Calculated properties

| compound | symmetry | theory | ΔH_f [eV per atom] |
|---|---|---|---|
| In₄AlSb₅ | Imm2 | PET-OMAD-S (machine-learned potential) | -0.08 |